sodium hydroxide (R3m), +0.75% shear, axes [0001] and [11-20] | AM05 | energy relative to the unstrained cell: 0.046 meV/atom | shear stress: 0.194 GPa
HfGeSi2O8 (I-4m2), biaxially strained by -1% in the (110) plane | SevenNet-0 (machine-learned potential) | volume: 10.3 Å³ per atom
Mg10AlAs (Amm2), uniaxially strained by +2.4% along [010], zero transverse strain | MACE-MPA-0 (machine-learned potential) | energy relative to the unstrained cell: 1.881 meV/atom | uniaxial stress, positive in tension: 1.095 GPa
Ag3Cu3Sn2 (R3m) | r²SCAN | density of states within about 0.2 eV of the Fermi level: 0.212 states/eV per atom
Ru2FeNi (C2/m), -2.4% biaxial strain in the (001) plane | GGA-PBEsol (remark: doubtful) | energy relative to the unstrained cell: 21.13 meV/atom
Hf2ZrS2Se4, nanosheet, uniaxial strain of +2.25% in the sheet plane, transverse to the shortest primitive vector | r²SCAN (remark: doubtful) | ionization potential: 6.11 eV
TaNbC2 (R-3m) | DFT-LDA | density of states within about 0.2 eV of the Fermi level: 0.331 states/eV per atom | mean Fermi velocity: 7.639 10⁵ m/s
InGaSc2N4 (Pm) | GGA-PBEsol | mean electron mass: 0.20 electron masses
SrHfCO (R3m), biaxially strained by -2.4% in the (0001) plane | GGA-PBE | energy relative to the unstrained cell: 17.21 meV/atom | mean in-plane stress, positive in tension: -7.735 GPa
Sr2TiSnO6 (I4/m), under 6 GPa pressure | DFT-LDA | volume: 11.9 Å³ per atom
PbHgTe2 (P3m1) | r²SCAN (remark: doubtful: it includes the strain energy of another functional's geometry) | energy of formation: -0.18 eV per atom
GaGeSiO6 (P2), +0.75% biaxial strain in the (010) plane | DFT-LDA | density of states within about 0.2 eV of the Fermi level: 0.876 states/eV per atom | energy relative to the unstrained cell: 0.187 meV/atom | mean in-plane stress, positive in tension: 0.380 GPa